* clean Mo(110), O atom (in C4O4W; bonded to C, and to 2 Mo of the surface) of the adsorbed product of the step W(CO)5* → W(CO)4* + CO* (earlier: W(CO)6 dissociates at its bond to CO), adsorbed at an areal density of 0.89/nm²: r2SCAN+rVV10 (remark: the product may have lower forms) bond length O-C 1.35 Å, shortest bond length O-Mo (to the surface) 2.11 Å, longest bond length O-Mo (to the surface) 2.32 Å, height above the adsorbate-free surface's top heavy atom 1.8 Å
* pristine (001) facet of m-HfO<sub>2</sub>, O atom (in C5H7O2; bonded to C, and to Hf of the surface; accepting an H bond from O) of reacted acetylacetone (enol) (split into C5H7O2 (on Hf) and H (on O)), adsorbed at an areal density of 0.95/nm²: r2SCAN+rVV10 (remark: the surface is metastable, as it has a lower form; other products may be lower) bond length O-C 1.29 Å, bond length O-Hf (to the surface) 2.14 Å, hydrogen-bond length from H to its acceptor (accepted from O) 1.76 Å, height above the adsorbate-free surface's top heavy atom 0.8 Å
* alpha-Al<sub>2</sub>O<sub>3</sub> [R-3c, no. 167], C<sub>Al</sub>-O<sub>i</sub>, q = -1, point group C1: PBEsol at r2SCAN's lattice bond length O-C (the shortest at the defect) 1.170 Å
* dehydrated a-SiO<sub>2</sub> surface carrying free OH groups (1.4 per nm²) alongside strained, exposed Si atoms, O atom (in C3H9HfO3; bonded to C and Hf, and to Si of the surface) of reacted Hf(OMe)4 (split into C3H9HfO3 (on O and Si) and CH3O (on Si)), adsorbed at an areal density of 0.69/nm²: r2SCAN+rVV10 (remark: one small patch, and a learned potential made the glass; the surface is metastable, as it has a lower form; other products may be lower) bond length O-C 1.45 Å, bond length O-Hf 2.32 Å, bond length O-Si (to the surface) 1.67 Å, height above the adsorbate-free surface's top heavy atom 0.0 Å
* 4H-CSi, O<sub>i</sub>-O<sub>i</sub>, 4H structure, net charge 0, Cs-symmetric geometry: HSE06 at r2SCAN's lattice bond length O-C (the shortest at the defect) 1.381 Å, bond length O-C (the 2nd shortest at the defect) 1.408 Å
* 0.25 ML O(hcp)/Ru(0001)-(2×2), O atom (bonded to C) of intact adsorbed CO2, adsorbed at an areal density of 0.99/nm²: r2SCAN+rVV10 bond length O-C 1.15 Å, height above the adsorbate-free surface's top heavy atom 2.5 Å
* amorphous Si3N4 with 4.3 NH2 and 4.3 NH per nm², O atom (in C9H10O2Ru; bonded to C, and to Si of the surface) of reacted RuCpEt(CO)2 (inserted into a surface Si-N bond), coverage 0.86 per nm²: r2SCAN+rVV10 (remark: one small patch, and a learned potential made the glass; the surface is metastable, as it has a lower form; other products may be lower) bond length O-C 1.33 Å, bond length O-Si (to the surface) 1.69 Å, height above the adsorbate-free surface's top heavy atom -0.7 Å
* Si(100)-(2×1):H with H–Si–Si–H dimers, O atom (in C5H13O2Si; bonded to C and Si; one of 2 alike) of the adsorbed product of the step Si-H* + Si(nPr)(OMe)3 → Si-Si(nPr)(OMe)2* + MeOH, adsorbed at an areal density of 0.85/nm²: r2SCAN+rVV10 (remark: the product may have lower forms) bond length O-C 1.42 Å, bond length O-Si 1.65 Å, height above the adsorbate-free surface's top heavy atom 2.1 Å